formula  symmetry  case  lab value  method  remark  result
SbI3Br2Cl6  P-1, No. 2  -  -  hybrid DFT (HSE06)  -  theoretical minimum vertical gap between the valence and conduction bands 2.11 eV
BaMn2F6(11-20)  P-31m, No. 162  -  -  r2SCAN+U  -  surface energy per unit area 0.55 J/m2
Rb2NiO2  I4/mmm  -  -  G0W0 from HSE06  -  G0W0/HSE06 lowest spin-allowed direct bandgap 5.84 eV; splitting between majority- and minority-spin conduction band edges in HSE06-based G0W0 0.00 eV; G0W0 quasiparticle band gap with an HSE06 starting point 5.77 eV; VBM spin splitting (G0W0, HSE06 starting point) 0.00 eV
Hf5Ge3(0001)  P6_3/mcm, No. 193  -  -  DFT-PBEsol  -  surface energy per unit area 2.00 J/m2
BeCdSn2As4  I-4, No. 82  -  -  DFT (r2SCAN)  -  ρ_calc 5.44 g/cm³; ΔE vs. competing phases 23 meV/atom
MnAl3  P-6m2, No. 187  nonmagnetic calculation  -  DFT (r2SCAN)  -  volume per atom 14.3 Å^3/atom
C49 titanium disilicide(150)  Cmcm, No. 63  -  TiSi2 (Fddd): work function = 3.95 eV  DFT (r2SCAN)  -  WF 4.46 eV
MgAlH5  C2221  (001) surface  -  DFT (r2SCAN)  may be polar  surface energy per unit area 1.09 J/m2